Ra$_{2}$TiTaO$_{6}$ (space group Fm$\bar{3}$m)
functional: HSE06
formation energy: -3.04 eV/atom

RbTaO$_{3}$ (space group Amm2)
functional: PBEsol
formation energy: -2.66 eV/atom